## C7H4BrN (P21/c)
r²SCAN+rVV10 results
Br quadrupolar coupling constant CQ (absolute value): 565 MHz
highest zero-field quadrupole resonance frequency of the Br nuclei: 283 MHz